formula  symmetry  system  theory  remark  formation energy [eV]
titanium copper germanide (Ti₃Cu₄Ge₂)  P31m  neutral Cu(Ti), 27-atom supercell, referenced to the pure elements  DFT-LDA  doubtful: it includes the strain energy of another functional's geometry  2.1
barium zirconium titanium oxide (Ba₂ZrTiO₆)  Fm3̄m  neutral Fᵢ, 30-atom supercell, referenced to the pure elements  r2SCAN meta-GGA  -  0.4
La₈As₃Se₅  R3̄m  neutral V(La) (next to 2 As and 4 Se), 32-atom supercell, referenced to the pure elements  optB88-vdW  doubtful: it includes the strain energy of another functional's geometry  2.8
Au-Zn-In compound Au₁₄ZnIn  P4/mmm  neutral Hᵢ, 32-atom supercell, referenced to the pure elements  vdW-DF-C09  doubtful: it includes the strain energy of another functional's geometry  0.6
HgBa₂PSb  P1̄  neutral V(Hg), 30-atom supercell, referenced to the pure elements  r2SCAN+D4  -  1.4
Sn₁₂GeSiO₁₆  P3m1  neutral Snᵢ, 30-atom supercell, referenced to the pure elements  SevenNet-l3i5 (machine-learned potential)  -  0.9
magnesium cadmium selenide (MgCdSe₂)  P3m1  neutral V(Se) (site 6 of 6), 48-atom supercell, referenced to the pure elements  DFT-LDA  doubtful: it includes the strain energy of another functional's geometry  4.2
Pb6STe5  P-1  neutral Cu interstitial, 24-atom cell, from the pure elements  PET-MAD-S 1.6 (machine-learned potential)  -  1.1
cesium iron oxide (Cs₄Fe₂O₅)  C2/c  neutral V(O) (site 2 of 3), 44-atom supercell, referenced to the pure elements  r2SCAN meta-GGA  not the ground state  3.7
Y-Ir-Ga compound Y₂Ir₃Ga  R3̄m  neutral Ga(Ir), 24-atom supercell, referenced to the pure elements  DFT (PBEsol)  -  0.2
SnGe₄Si₇  P3m1  neutral Snᵢ, 36-atom supercell, referenced to the pure elements  TPSS  doubtful: it includes the strain energy of another functional's geometry  2.7
Se  P2₁2₁2₁  neutral V(Se) (site 4 of 4), 32-atom supercell, referenced to the pure elements  HSE06+D3(BJ)  doubtful: it includes the strain energy of another functional's geometry  0.3
scandium zirconium nitride (ScZr₆N₈)  Fm3̄m  neutral Nᵢ, 30-atom supercell, referenced to the pure elements  r2SCAN+D3(BJ)-ATM  -  3.2
MnKCO₃F  P6̄c2  neutral V(K), 42-atom supercell, referenced to the pure elements  DFT (PBEsol)  not the ground state  2.6
La-Au-Cu compound LaAuCu₄  F4̄3m  neutral V(La), 24-atom supercell, referenced to the pure elements  DFT-LDA  doubtful: it includes the strain energy of another functional's geometry  4.3
FeZrAs2  P4/nmm  neutral As-on-Fe antisite, 32-atom cell, from the pure elements  BEEF-vdW  doubtful: it includes the strain energy of another functional's geometry  2.7